DFT results

ThBa3Se5S2 [Imm2], H_i defect, at the chemical potential limit most favorable to the defect
functional: r²SCAN+rVV10 with HSE06 band edges
remark: further charges may be stable
formation energy (EF = Eg/2): 0.76 eV